Simulation summary

Within MACE-MPA-0 (machine-learned potential), Mo<sub>3</sub>Nb<sub>2</sub> (C2/m) (under uniaxial strain of -1% in the [100] direction) is found to have an E<sub>strained</sub> − E<sub>unstrained</sub> of 0.829 meV atom⁻¹ and a uniaxial stress (tension positive) of -1.639 GPa.
Li<sub>2</sub>NbO<sub>6</sub>Ta (R3) (ε<sub>biax</sub> = -0.75% in the (11-20) plane) was studied in PET-OMat-S (machine-learned potential), where its E<sub>strained</sub> − E<sub>unstrained</sub> equals 1.000 meV atom⁻¹ and its average in-plane stress (tensile positive) equals -1.964 GPa.
hexagonal La2O2S (P-3m1) (+1.2% biaxial strain in the (10-10) plane) was studied in SevenNet-0 (machine-learned potential), where its E<sub>strained</sub> − E<sub>unstrained</sub> equals 2.526 meV atom⁻¹ and its average in-plane stress (tensile positive) equals 1.669 GPa.
Within GGA-PBEsol, CdZnO2 (P3m1) (-3% uniaxial strain along [0001], other dimensions held) is found to have an E<sub>strained</sub> − E<sub>unstrained</sub> of 8.096 meV atom⁻¹ and a uniaxial stress (tension positive) of -5.908 GPa.
ZnWO4 (P2/c) (+2% biaxial strain in the (100) plane) was studied in PET-OMat-S+D3(BJ) (machine-learned potential), where its E<sub>strained</sub> − E<sub>unstrained</sub> equals 6.660 meV atom⁻¹ and its average in-plane stress (tensile positive) equals 4.703 GPa.
Within PBE+D3(BJ), wurtzite AlN (P6<sub>3</sub>mc) (under uniaxial strain of -1.2% in the [0001] direction) is found to have an E<sub>strained</sub> − E<sub>unstrained</sub> of 1.422 meV atom⁻¹ and a uniaxial stress (tension positive) of -3.618 GPa.
Pb3MgSnS5 (I4mm) (+2% biaxial strain in the (100) plane) was studied in GGA-PBEsol, where its E<sub>strained</sub> − E<sub>unstrained</sub> equals 5.298 meV atom⁻¹ and its average in-plane stress (tensile positive) equals 1.718 GPa.
hexagonal-diamond Ge (P6<sub>3</sub>/mmc) (+2.4% shear, axes [11-20] and [0001]) was studied in r²SCAN, where its E<sub>strained</sub> − E<sub>unstrained</sub> equals 2.072 meV atom⁻¹ and its shear stress component equals 1.063 GPa.
STeW (P-6m2) (under uniaxial strain of +3% in the [1-100] direction) was studied in PBE+D3(BJ), where its E<sub>strained</sub> − E<sub>unstrained</sub> equals 8.496 meV atom⁻¹ and its uniaxial stress (tension positive) equals 4.670 GPa.
gray As (R-3m) (under uniaxial strain of +2.4% in the [1-100] direction) was studied in PBE+D3(BJ), where its E<sub>strained</sub> − E<sub>unstrained</sub> equals 4.206 meV atom⁻¹ and its uniaxial stress (tension positive) equals 2.542 GPa.
MoS<sub>4</sub>W (P-6m2) (under uniaxial strain of +3.6% in the [0001] direction) was studied in LDA, where its E<sub>strained</sub> − E<sub>unstrained</sub> equals 2.278 meV atom⁻¹ and its uniaxial stress (tension positive) equals 1.300 GPa.
Within r²SCAN, Ge<sub>5</sub>N<sub>8</sub>Si (R-3m) (under uniaxial strain of -3.6% in the [1-100] direction) (remark: doubtful: two programs disagree under PBEsol) is found to have an E<sub>strained</sub> − E<sub>unstrained</sub> of 20.27 meV atom⁻¹.
Within MACE-MPA-0+D3(BJ) (machine-learned potential), AlGaN<sub>2</sub> (P3m1) (ε<sub>biax</sub> = +1.5% in the (0001) plane) is found to have an E<sub>strained</sub> − E<sub>unstrained</sub> of 6.323 meV atom⁻¹ and an average in-plane stress (tensile positive) of 5.991 GPa.
CoMnNi<sub>6</sub> (P4/mmm) (ε<sub>biax</sub> = -0.8% in the (001) plane) was studied in PET-OMat-S (machine-learned potential), where its E<sub>strained</sub> − E<sub>unstrained</sub> equals 1.050 meV atom⁻¹ and its average in-plane stress (tensile positive) equals -1.936 GPa.
Within rev-vdW-DF2, HfSSe (P3m1) (under uniaxial strain of -1.5% in the [0001] direction) is found to have an E<sub>strained</sub> − E<sub>unstrained</sub> of 0.760 meV atom⁻¹ and a uniaxial stress (tension positive) of -0.730 GPa.
A 2D slab of Se<sub>4</sub>SnTa (in-plane ε<sub>xx</sub> = ε<sub>yy</sub> = -1%) was studied in PET-MAD-S 1.6 (machine-learned potential), where its E<sub>strained</sub> − E<sub>unstrained</sub> equals 2.057 meV atom⁻¹ and its average in-plane stress σ<sub>2D</sub> (+ tensile, − compressive) equals -0.793 N/m.
Within r²SCAN+rVV10, BrPTi (P-6m2) (ε<sub>biax</sub> = +0.75% in the (0001) plane) is found to have an E<sub>strained</sub> − E<sub>unstrained</sub> of 1.058 meV atom⁻¹ and an average in-plane stress (tensile positive) of 1.147 GPa.
Within GFN1-xTB (tight binding), C<sub>4</sub>Si<sub>3</sub>Sn (P-43m) (under uniaxial strain of -0.5% in the [111] direction) is found to have an E<sub>strained</sub> − E<sub>unstrained</sub> of 0.321 meV atom⁻¹ and a uniaxial stress (tension positive) of -1.794 GPa.
Within HSE06, As<sub>4</sub>Ga<sub>8</sub>NP<sub>3</sub> (R3m) (ε<sub>biax</sub> = -0.75% in the (0001) plane) (remark: doubtful: it includes the strain energy of another functional's geometry) is found to have an E<sub>strained</sub> − E<sub>unstrained</sub> of 3.176 meV atom⁻¹.
Within SevenNet-0+D3(BJ) (machine-learned potential), gamma-GaSe (R3m) (+2% biaxial strain in the (0001) plane) is found to have an E<sub>strained</sub> − E<sub>unstrained</sub> of 6.006 meV atom⁻¹ and an average in-plane stress (tensile positive) of 1.864 GPa.
Within PW91, InGaPSb (Pmm2) (-2.4% biaxial strain in the (001) plane) is found to have an E<sub>strained</sub> − E<sub>unstrained</sub> of 8.657 meV atom⁻¹ and an average in-plane stress (tensile positive) of -2.085 GPa.
Within PET-OMAD-S (machine-learned potential), InGa3N4 (Pm) (-1% uniaxial strain along [010]) is found to have an E<sub>strained</sub> − E<sub>unstrained</sub> of 0.891 meV atom⁻¹ and a uniaxial stress (tension positive) of -2.304 GPa.
BiSb<sub>3</sub>Se<sub>3</sub>Te<sub>3</sub> (R3m) (under uniaxial strain of +0.8% in the [100] direction) was studied in PBE+D3, where its E<sub>strained</sub> − E<sub>unstrained</sub> equals 0.398 meV atom⁻¹ and its uniaxial stress (tension positive) equals 0.510 GPa.
GeSi<sub>3</sub> (P2/m) (ε<sub>biax</sub> = -0.8% in the (100) plane) was studied in Tersoff (force field), where its E<sub>strained</sub> − E<sub>unstrained</sub> equals 1.705 meV atom⁻¹ and its average in-plane stress (tensile positive) equals -1.684 GPa.
GeO<sub>4</sub>Si (Pmn2<sub>1</sub>) (ε<sub>biax</sub> = +0.8% in the (001) plane) was studied in MACE-MPA-0 (machine-learned potential), where its E<sub>strained</sub> − E<sub>unstrained</sub> equals 1.659 meV atom⁻¹ and its average in-plane stress (tensile positive) equals 3.719 GPa.
Al<sub>2</sub>AsGa<sub>3</sub>Sb<sub>4</sub> (Imm2) (+4.5% shear, axes [100] and [001]) was studied in GGA-PBEsol, where its E<sub>strained</sub> − E<sub>unstrained</sub> equals 6.886 meV atom⁻¹ and its shear stress component equals 1.769 GPa.
S<sub>3</sub>SeSnW (P3m1) (ε<sub>biax</sub> = +1% in the (0001) plane) was studied in PBE+D3(BJ), where its E<sub>strained</sub> − E<sub>unstrained</sub> equals 2.736 meV atom⁻¹ and its average in-plane stress (tensile positive) equals 2.264 GPa.
Within GGA-PBEsol, As<sub>2</sub>LaRu<sub>3</sub> (P6/mmm) (ε<sub>biax</sub> = +1.6% in the (0001) plane) (remark: doubtful) is found to have an E<sub>strained</sub> − E<sub>unstrained</sub> of 6.325 meV atom⁻¹.
Within CHGNet 0.3.0 (machine-learned potential), CN<sub>3</sub>Ti<sub>4</sub> (Cmmm) (ε<sub>biax</sub> = -2% in the (001) plane) is found to have an E<sub>strained</sub> − E<sub>unstrained</sub> of 8.049 meV atom⁻¹ and an average in-plane stress (tensile positive) of -6.840 GPa.
Within MACE-MPA-0 (machine-learned potential), HfZr2SiO8 (I-4) (+3% shear strain between [001] and [100]) is found to have an E<sub>strained</sub> − E<sub>unstrained</sub> of 0.016 meV atom⁻¹ and a shear stress component of 0.076 GPa.
double perovskite AgCs<sub>2</sub>F<sub>6</sub>In (uniaxial [001] strain of +3%, laterally clamped) was studied in MACE-MPA-0 (machine-learned potential), where its E<sub>strained</sub> − E<sub>unstrained</sub> equals 1.984 meV atom⁻¹ and its uniaxial stress (tension positive) equals 0.990 GPa.
Cu4In3GaO8 (P2/m) (+2% uniaxial strain along [100]) was studied in PET-OMAD-S (machine-learned potential), where its E<sub>strained</sub> − E<sub>unstrained</sub> equals 2.210 meV atom⁻¹ and its uniaxial stress (tension positive) equals 2.714 GPa.